Ag7Au4Sb (C2/m) / r²SCAN / real part of the dielectric constant at a wavelength of 633 nm -18 / imaginary part of the dielectric constant at a wavelength of 633 nm 12